Calculations on the (110) surface of FePt2Hg (space group P4/mmm) (6.1 Å film) with DFT-PBE yield a workfunction of 4.85 eV.
Calculations on a sheet of YCI (space group C2/m) (2 layers) with PBE+D3(BJ) yield a workfunction of 4.36 eV.
Calculations on the (010) surface of PtPdSi2 (space group Pmc21) (6.1 Å film) with vdW-DF yield a workfunction of 4.77 eV.
With DFT-r2SCAN, we obtain for a NbW4(110) slab (space group I4/mmm) (6.7-Å-thick slab) a workfunction of 4.79 eV.
With DFT-PBE, we obtain for a MgTiAgTl(110) slab (space group F-43m) (7.2-Å-thick slab) a workfunction of 4.11 eV.
Calculations on a thin film exposing the (0001) face of CoNi2 (approx. thickness: 12 Å, orientation: {111} (parent cubic basis), substitution: Cu for outermost Ni) with optB88-vdW yield a workfunction of 5.18 eV.
Calculations on an α-Ta2C(11-20) slab (space group P-3m1) (7.7-Å-thick slab) with DFT (LDA) yield a workfunction of 3.90 eV.
Calculations on the (110) surface of NbP (space group I41md) (5.9 Å film) with DFT-PBE yield a workfunction of 3.83 eV.
With DFT-PBEsol, we obtain for a Ta2V(001) slab (space group Fmmm) (19.9-Å-thick slab) a workfunction of 4.88 eV.
With DFT-r2SCAN, we obtain for a LaNiBN(100) slab (space group P4/nmm) (5.6-Å-thick slab) a workfunction of 2.82 eV.
Calculations on a zeta-Fe2N-type W2C(001) slab (7.8-Å-thick slab) with DFT-PBEsol yield a workfunction of 4.05 eV. When W2C (phase not stated) is measured, the work function is 3.85 eV (polycrystal, carburised W wire, phase presumed W2C, Richardson constant A = 0.35 A/cm2/K2, thermionic emission).
Calculations on the (0001) surface of LiAg2 (space group P-3m1) (20.6 Å film) with DFT-PBE yield a workfunction of 3.98 eV.